Calculated properties

| compound | space group | case | functional | remark | result |
|---|---|---|---|---|---|
| rhombohedral ScLi6Na | R-3m | Ga incorporated on the Li sublattice (GaLi) (next to 4 Li, 1 Na and 3 Sc), substitution level 1/24 | r²SCAN | - | DOS within ~0.4 eV of EF 0.650 states/eV per atom |
| trigonal MoNbS2Se2 | P3m1 | neutral Se vacancy (VSe) (site 1 of 4), periodic cell with 36 atoms | r2SCAN+D3(BJ) | - | DOS within ~0.4 eV of EF 0.426 states/eV per atom |
| orthorhombic TiSi | Cmmm | neutral Ti vacancy (VTi), periodic cell with 32 atoms | LDA | - | DOS within ~0.4 eV of EF 0.671 states/eV per atom |
| Nb2VCN2 | I4/mmm | - | LAK | - | DOS within ~0.4 eV of EF 0.490 states/eV per atom |
| cubic ordered Sn0.5Ge0.5 | F-43m | - | LDA | - | DOS within ~0.4 eV of EF 0.043 states/eV per atom; G_VRH 37.32 GPa; Hill-averaged Young's modulus 91.56 GPa; C11 92.03 GPa; C12 37.76 GPa; C44 46.20 GPa |
| hexagonal NbTa2N3 | P-6 | Pb incorporated on the Ta sublattice (PbTa) (3-fold site), substitution level 1/12 | GGA-PBEsol | - | DOS within ~0.4 eV of EF 0.159 states/eV per atom |
| trigonal Sn3CGe2 | P3m1 | neutral Sn vacancy (VSn) (next to 1 C), periodic cell with 24 atoms | LDA | doubtful | DOS within ~0.4 eV of EF 0.331 states/eV per atom |
| trigonal TaSSe | P3m1 | I incorporated on the Se sublattice (ISe) (site 4 of 4), substitution level 1/12 | PBE+D3(BJ) | doubtful | DOS within ~0.4 eV of EF 0.612 states/eV per atom |
| Si2GeC | Pm | - | GGA-PBE | - | DOS within ~0.4 eV of EF 0.086 states/eV per atom; mixing energy relative to SiGe and SiC in the Pm structure 40.92 meV atom⁻¹ |
| cubic InHf3N4 | Pm-3m | neutral Hf vacancy (VHf), periodic cell with 32 atoms | LDA | - | DOS within ~0.4 eV of EF 0.194 states/eV per atom |
| hexagonal TaSiC2 | P63mc | Sb incorporated on the Ta sublattice (SbTa), 12.5% Sb doping | GGA-PBE | - | DOS within ~0.4 eV of EF 0.359 states/eV per atom |
| B2 RuSc | Pm-3m | Zr incorporated on the Sc sublattice (ZrSc), 12.5% Zr doping | GGA-PBEsol | doubtful | DOS within ~0.4 eV of EF 0.769 states/eV per atom |
| LiRhAl2 | I4/mmm | neutral Al-on-Li antisite, under +2% of biaxial strain in the (001) plane, 32-atom cell | GGA-PBE | - | DOS within ~0.4 eV of EF 0.357 states/eV per atom |
| GeSi3C | P1 | - | GFN1-xTB (tight binding) | - | DOS within ~0.4 eV of EF 0.081 states/eV per atom |
| hexagonal YbC6 | P63/mmc | neutral C vacancy (VC), periodic cell with 56 atoms | GGA-PBEsol | doubtful | DOS within ~0.4 eV of EF 0.412 states/eV per atom |
| monoclinic NiPdSi2 | P21/m | neutral Si vacancy (VSi) (8-fold site), periodic cell with 32 atoms | r²SCAN | - | DOS within ~0.4 eV of EF 0.283 states/eV per atom |